Zn2IrSc3 in P4/mmm by r2SCAN => density of states N(E) averaged over approximately EF ± 0.4 eV 0.583 states/eV per atom
SnCdAg2Te4 in I-42m by HSE06 => calculated minimum vertical band gap 0.568 eV, median optical excitation energy 3.694 eV
Ni3V4 in P6/mmm by r2SCAN => density of states N(E) averaged over approximately EF ± 0.2 eV 0.964 states/eV per atom, Hill shear modulus 135.2 GPa, modulus of elasticity (Hill average) 337.9 GPa, C11 439.3 GPa, C12 124.7 GPa, C13 121.3 GPa
Ga4As3Bi in Amm2, Imm2 configuration by SevenNet-0 (machine-learned potential) => E_form -0.22 eV atom⁻¹
Pt4FeZr in F-43m by EAM (force field) => polycrystalline P-wave velocity 4.117 km/s, vt (polycrystal) 1.817 km/s, θD from the mean sound velocity 243.3 K
Ga5In2Sb7 in R3m by PBEsol => volume per atom 30.3 Å³ per atom
TcLi2F6 in P-3m1 by r2SCAN => volume per atom 15.5 Å³ per atom
Ni4Fe3Ta2 in C2/m by SevenNet-l3i5 (machine-learned potential) => Hill shear modulus 48.93 GPa, modulus of elasticity (Hill average) 133.3 GPa, Poisson's ratio (Voigt–Reuss–Hill average) 0.362, polycrystalline P-wave velocity 4.469 km/s, vt (polycrystal) 2.078 km/s, θD from the mean sound velocity 300.7 K
Nb3TaAsP3 in Cm, pressure: 20 GPa by PBEsol => volume per atom 14.6 Å³ per atom
Zn2Pb2Se3Te in P3m1 by BEEF-vdW => volume per atom 32.9 Å³ per atom
ZnLuPO in R-3m, uniaxial strain ε = +1.2% along [0001] by HSE06 => calculated electronic band gap 1.71 eV
LaCu2Ga in P63/mmc by r2SCAN => E_form -0.36 eV atom⁻¹
γ-Si3N4 in Fd-3m, -0.8% uniaxial strain along [110] by HSE06+BSE => index of refraction n at a wavelength of 589 nm accounting for electron-hole attraction 2.260 [lab value: unstrained Si3N4 (amorphous): refractive index = 2 (at 1060 nm, 298 K)]
tellurium disulfide in P-3m1 by r2SCAN+D3(BJ) => density 4.355 g/cm³, average nearest-neighbour interatomic distance 2.677 Å, unit-cell parameter a 3.789 Å, unit-cell edge length c 5.880 Å, smallest separation between any tellurium atom and another atom 2.677 Å
ZnLaMg2P3 in P6_3/mmc by HSE06 => unit-cell parameter a 4.135 Å, unit-cell edge length c 21.42 Å, density 3.620 g/cm³, average nearest-neighbour interatomic distance 2.574 Å
Pd8PtLa3 in R-3m by PET-OMAD-S (machine-learned potential) => volume per atom 18.8 Å³ per atom
MoTa2O8 in Cmm2 by r2SCAN => density 6.380 g/cm³, average nearest-neighbour interatomic distance 1.879 Å, unit-cell parameter a 3.792 Å, unit-cell edge length b 20.65 Å, unit-cell edge length c 3.895 Å, mean distance between the tantalum site and the 5 closest atoms 1.950 Å
HfVS3Te in P3m1 by HSE06 (remark: doubtful: the k-mesh, or the interpolation on it, may be too coarse) => net magnetic moment μ 0.24 Bohr magnetons per atom
C4H8N2S2 in C2/c by rev-vdW-DF2 => E_form 0.01 eV atom⁻¹
GaB3N2P2, freestanding sheet, +1% in-plane uniaxial strain perpendicular to the shortest lattice vector by HSE06 => calculated minimum vertical band gap 3.102 eV, E(ε) − E(0) 1.322 meV per atom, in-plane uniaxial stress (+ tensile, − compressive) 2.158 N/m
VSr3N3 in Cmcm by PBEsol => volume per atom 18.2 Å³ per atom
RhCoCl6 in R-3, pressure: 6 GPa by LDA => density of states N(E) averaged over approximately EF ± 0.2 eV 1.144 states/eV per atom, near-EF spin polarization -20.69 %, largest local spin magnetic moment μ_spin 2.095 μB
GaCuZn2Se4 in Fmm2 by PBEsol => lowest photon energy hν with α ≥ 10 μm⁻¹ 1.946 eV, reflectivity at 589 nm 34.41 %, 589 nm refractive index 3.617, extinction coefficient at 589 nm 0.861, 193 nm refractive index 1.985, extinction coefficient at 193 nm 2.377
SnHfSi4CGe5 in R3 by optB86b-vdW => density of states N(E) averaged over approximately EF ± 0.4 eV 0.449 states/eV per atom
C16H20Te2 in P-1 by r2SCAN+D3(BJ) => lowest zone-center optical phonon frequency (negative if imaginary) 32.18 cm⁻¹
KRuO3 in P21/m by r2SCAN => mean distance between the potassium site and the 4 closest atoms 2.709 Å
Al2Cd2Se3Te2 in P-3m1, ε_biax = +3% in the (0001) plane by r2SCAN0 => calculated minimum vertical band gap 2.844 eV
Cd4RbP2Sb in R-3m by r2SCAN => volume per atom 27.6 Å³ per atom
In3B2As2Sb3 in R3m by r2SCAN => E_form 0.39 eV atom⁻¹
Sn2V2S3Se5 in P3m1, ferromagnetic configuration by HSEsol => largest local spin magnetic moment μ_spin 1.424 μB
PbAgSeF in P4/nmm by LDA => calculated minimum vertical band gap 1.374 eV
Mo5Al2C2N in R-3m by MS2 => calculated electronic band gap 0.00 eV